Simulation summary

Measurements on Al (Fm-3m) find a bulk modulus of 76 GPa (fcc). Calculations on Al with DFT-r2SCAN yield a bulk modulus of 93 GPa.